Simulation summary

crystal & space group & functional & mean density of states in a window of roughly ±0.4 eV centred on E$_{F}$ [states/eV per atom] \\
\hline
rock salt hafnium nitride & Fm$\bar{3}$m & MS-B86bl & 0.302 \\